{"compound": "Sn3IrS8", "space_group": "R-3m, #166", "method": "r²SCAN+rVV10", "nearest-neighbour Ir–S distance [angstrom]": 2.38, "nearest-neighbour Sn–S distance [angstrom]": 2.56}
{"compound": "CaZnSnO4", "space_group": "Imma, #74", "method": "r²SCAN", "nearest-neighbour Sn–O distance [angstrom]": 2.05, "nearest-neighbour Zn–O distance [angstrom]": 2.13, "nearest-neighbour Ca–O distance [angstrom]": 2.20}
{"compound": "SrAgAu2Al2", "space_group": "P-3m1, #164", "method": "r²SCAN", "nearest-neighbour Au–Al distance [angstrom]": 2.57, "nearest-neighbour Ag–Al distance [angstrom]": 2.82, "nearest-neighbour Sr–Au distance [angstrom]": 3.38}
{"compound": "MnFeZn", "space_group": "I4mm, #107", "method": "r²SCAN", "minimum Fe–Fe interatomic distance [angstrom]": 2.60, "minimum Mn–Mn interatomic distance [angstrom]": 2.60, "minimum Zn–Zn interatomic distance [angstrom]": 2.60}
{"compound": "Ti2NiZn3", "space_group": "P6/mmm, #191", "method": "r²SCAN", "nearest-neighbour Ni–Zn distance [angstrom]": 2.40, "nearest-neighbour Ti–Zn distance [angstrom]": 2.78, "minimum Ti–Ti interatomic distance [angstrom]": 2.79}
{"compound": "GdNp2O2Se3", "space_group": "I4/mmm, #139", "method": "r²SCAN", "nearest-neighbour Np–O distance [angstrom]": 2.35, "nearest-neighbour Gd–Se distance [angstrom]": 2.81}
{"compound": "InGa6", "space_group": "P4/nbm, #125", "method": "r²SCAN", "minimum Ga–Ga interatomic distance [angstrom]": 2.54, "nearest-neighbour In–Ga distance [angstrom]": 3.13}
{"compound": "Rb2HfI2Cl4", "space_group": "I4/mmm, #139", "method": "r²SCAN+rVV10", "nearest-neighbour Hf–Cl distance [angstrom]": 2.44, "nearest-neighbour Hf–I distance [angstrom]": 2.86, "nearest-neighbour Rb–I distance [angstrom]": 3.74}
{"compound": "Ag2AuF3", "space_group": "C2/m, #12", "method": "r²SCAN", "nearest-neighbour Ag–F distance [angstrom]": 2.11, "nearest-neighbour Au–F distance [angstrom]": 2.12}
{"compound": "K2PdAt4", "space_group": "P4/mmm, #123", "method": "r²SCAN+rVV10", "nearest-neighbour Pd–At distance [angstrom]": 2.73, "nearest-neighbour K–At distance [angstrom]": 3.69}
{"compound": "CrRhIr6", "space_group": "P4/mmm, #123", "method": "r²SCAN", "nearest-neighbour Cr–Ir distance [angstrom]": 2.69, "minimum Ir–Ir interatomic distance [angstrom]": 2.69, "nearest-neighbour Rh–Ir distance [angstrom]": 2.70}
{"compound": "Nb3Mn2Zn", "space_group": "P4/mmm, #123", "method": "r²SCAN", "nearest-neighbour Nb–Mn distance [angstrom]": 2.63, "nearest-neighbour Nb–Zn distance [angstrom]": 2.80}
{"compound": "C9H11AlO2S", "space_group": "P-1, #2", "method": "r²SCAN+rVV10", "nearest-neighbour H–C distance [angstrom]": 1.08, "nearest-neighbour C–O distance [angstrom]": 1.26, "minimum C–C interatomic distance [angstrom]": 1.39, "nearest-neighbour C–S distance [angstrom]": 1.76, "nearest-neighbour Al–O distance [angstrom]": 1.83}
{"compound": "NaPa2UO8", "space_group": "F222", "method": "r²SCAN", "nearest-neighbour U–O distance [angstrom]": 2.16, "nearest-neighbour Pa–O distance [angstrom]": 2.22, "nearest-neighbour Na–O distance [angstrom]": 2.41}
{"compound": "CaCoSi3", "space_group": "Cmmm, #65", "method": "r²SCAN", "nearest-neighbour Co–Si distance [angstrom]": 2.22, "nearest-neighbour Ca–Si distance [angstrom]": 2.98}
{"compound": "C3H2F3N", "space_group": "P212121, #19", "method": "r²SCAN+rVV10", "nearest-neighbour C–H distance [angstrom]": 1.09, "nearest-neighbour C–N distance [angstrom]": 1.16, "nearest-neighbour C–F distance [angstrom]": 1.34}
{"compound": "CrRh", "space_group": "C2/m, #12", "method": "r²SCAN", "nearest-neighbour Cr–Rh distance [angstrom]": 2.62}
{"compound": "V5Cr4Ni", "space_group": "P4/mmm, #123", "method": "r²SCAN", "nearest-neighbour V–Cr distance [angstrom]": 2.51, "nearest-neighbour V–Ni distance [angstrom]": 2.53}
{"compound": "Mg3B7O13S", "space_group": "I-4c2, #120", "method": "r²SCAN", "nearest-neighbour B–O distance [angstrom]": 1.43, "nearest-neighbour Mg–O distance [angstrom]": 2.02, "nearest-neighbour Mg–S distance [angstrom]": 2.66}
{"compound": "Ti4Ni2Pd3", "space_group": "C2/m", "method": "r²SCAN", "nearest-neighbour Ti–Ni distance [angstrom]": 2.58, "nearest-neighbour Ti–Pd distance [angstrom]": 2.60}
{"compound": "CuZn7", "space_group": "Fm-3m, #225", "method": "r²SCAN", "nearest-neighbour Cu–Zn distance [angstrom]": 2.68, "minimum Zn–Zn interatomic distance [angstrom]": 2.68}
{"compound": "Rb2Ni3NpS6", "space_group": "Fmmm, #69", "method": "r²SCAN", "nearest-neighbour Ni–S distance [angstrom]": 2.20, "nearest-neighbour Np–S distance [angstrom]": 2.71, "nearest-neighbour Rb–S distance [angstrom]": 3.32}
{"compound": "TbPdGe", "space_group": "Imm2, #44", "method": "r²SCAN", "nearest-neighbour Pd–Ge distance [angstrom]": 2.54, "nearest-neighbour Tb–Pd distance [angstrom]": 2.95, "nearest-neighbour Tb–Ge distance [angstrom]": 2.98}
{"compound": "Y3CuTe2", "space_group": "C2/m", "method": "r²SCAN+rVV10", "nearest-neighbour Y–Cu distance [angstrom]": 2.84, "nearest-neighbour Y–Te distance [angstrom]": 3.02}